DFT results

| crystal | symmetry | case | theory | remark | result |
|---|---|---|---|---|---|
| alpha-quartz SiO2 | P3221 | missing O atom adjacent to a H interstitial defect, charge +1, atom: Si with 4 O at 1.58 to 1.82 Å, part of the defect | r²SCAN | - | Bader charge of Si (ground state) 3.21 e; change in the Bader charge of Si (from the perfect crystal) -0.02 e |
| bare Si(100), with buckled dimers (p(2×2)) | - | surface Si atom (bonded to 3 Si, and to As of the adsorbate; 0.2 Å below the adsorbate-free surface's top heavy atom) beside reacted AsH3 (split into AsH2 (on Si) and H (on Si)), coverage 0.85 per nm² | r2SCAN on r2SCAN+rVV10 geometries | other products may be lower | Bader charge of Si (ground state) 0.28 e; Bader charge of Si (with the core hole, counting its charge) -1.07 e |